DFT results

1. Hg1 Ni1 O2 in R-3m: r2SCAN+U maximum local moment m_max 1.69 Bohr magnetons, Js 0.00 T, energy by which FM order is favored over the best competing order -14.3 meV per magnetic atom
2. Co3 Er2 Fe14 in R-3m: DFT-r2SCAN cell volume per atom 13.4 A^3/atom
3. PdHf2O6 in Pca21: DFT-r2SCAN magnetic moment per atom 0.00 Bohr magnetons per atom
4. Ca1 Te5 Ti2 in P21/m: DFT-r2SCAN E_f -0.99 eV atom⁻¹
5. AcAg3Sc2O6 in P63/mcm, (21-30) surface: DFT-r2SCAN E_surf 0.77 J m-2
6. Sn4Se7 in C2: vdW-DF3-opt2 mass density 5.71 g/cm^3, energy above the convex hull of competing phases 48 meV/atom
7. C14 TaFe2: DFT-r2SCAN mass density 12.00 g/cm^3, cohesive energy 5.85 eV atom⁻¹, density of states at the Fermi level 0.842 per eV per atom
8. post-aragonite calcium carbonate(111) slab: DFT-r2SCAN ionization potential (IP) 6.75 eV